Calculated properties

Task: estimate the r2SCAN+D3 result for amorphous As5Ga15Ge40S40 (remark: a learned potential made the glass).
Answer: form. energy -0.248 eV per atom

Q: What does r2SCAN+D3 give for amorphous As24Ge11.5Ga10S34.9Se19.6 (remark: a learned potential made the glass)?
A: The form. energy is -0.238 eV per atom.

Q: What does r²SCAN give for amorphous La50Si22Ta15Al13 oxide (remark: a learned potential made the glass)?
A: The form. energy is -3.39 eV per atom.

Task: estimate the r2SCAN+D3 result for amorphous As24Ga11.5Sb22Se42.5 (remark: a learned potential made the glass).
Answer: form. energy -0.186 eV per atom